Calculated properties

transition-state theory on rev-vdW-DF2//r²SCAN+rVV10 predicts that TiBr4 adsorbed on a full inhibitor layer of (dimethylamino)trimethylsilane (bound by SiMe3(NMe2) → SiC5H14N* + ½ H2; 1.9 per nm²), less one molecule per cell, on bare Ru(0001) surface (1.57 nm² surface unit cell) (remark: not checked against measurements; with estimated vibrations) has an Arrhenius desorption activation energy of the intact molecule at 400 °C of 3.72 eV, a log10(k_des/s⁻¹) for molecular desorption at 250 °C of -18.4, a log10(k_des/s⁻¹) for molecular desorption at 400 °C of -10.3 and a log10(k_des/s⁻¹) for molecular desorption at 550 °C of -5.3.
transition-state theory on r²SCAN+rVV10 gives bis(ethylcyclopentadienyl)ruthenium adsorbed on a full inhibitor layer of octylphosphonic acid (bound by OctPO3H2 → PC8H18O3* + ½ H2; 5.0 per nm²) on clean TiN(100) (1.78 nm² surface unit cell) (remark: not checked against measurements; its electronic state is in doubt; with estimated vibrations) a log10(k_des/s⁻¹) for molecular desorption at 150 °C of 12.2.
rev-vdW-DF2//r²SCAN+rVV10 predicts that the reaction Ru(dmpd)2 → Ru(dmpd)* + dmpd* (Ru(dmpd)2 = bis(2,4-dimethylpentadienyl)ruthenium) on bare Cu(111) surface (1.48 nm² surface unit cell) (remark: not checked against measurements) has a ΔE_rxn (separated reactants → adsorbed products) of -0.62 eV.
transition-state theory on optB88-vdW//r²SCAN+rVV10 gives the reaction WOCl4 → WOCl4* (between the inhibitors) at a full inhibitor layer of butanethiol (bound by BuSH → C4H9S* + ½ H2; 6.1 per nm²), less one molecule per cell, on bare W(110) (1.48 nm² cell, gas at 10 Pa) (remark: not checked against measurements; a lower path may exist; from a constrained structure, not a true saddle; its electronic state is in doubt; the inhibitors move aside, over an unknown barrier; the reference layer relaxed to a lower form; the top may be a constrained point on the way into the layer; with estimated vibrations) a log10(k_−1/s⁻¹) for the reverse step at 400 °C of 5.5 and a log10 γ (γ = reaction probability per collision) at 400 °C of -0.5.
optB88-vdW//r²SCAN+rVV10 predicts that the reaction [C6H4N3]* + Hf(NMe2)4 → NMe2* + [C6H4N3]Hf(NMe2)3* (Hf(NMe2)4 = tetrakis(dimethylamido)hafnium) at a full inhibitor layer of benzotriazole (bound by benzotriazole + OH* → C6H4N3* + H2O; 4.2 per nm²) on amorphous HfO2 with 6.7 OH per nm² (1.19 nm² cell) (remark: not checked against measurements; from a constrained structure, not a true saddle; one patch of a glass that a learned potential made) has a TS energy relative to separated reactants of 1.23 eV and an activation barrier relative to the adsorbed state of 2.32 eV.
optB88-vdW//r²SCAN+rVV10 predicts that the reaction [C8H17O3P]H* + MoO2Cl2 → [C8H17O3P]MoO2Cl* + HCl at a full inhibitor layer of octylphosphonic acid (bound by OctPO3H2 + OH* → PC8H18O3* + H2O; 4.1 per nm²) on amorphous SiO2 with 4.1 OH per nm² (1.45 nm² cell) (remark: not checked against measurements; a chelated product may be lower; one patch of a glass that a learned potential made; the slab has a lower form) has a ΔE_rxn (separated reactants → adsorbed products) of 0.12 eV.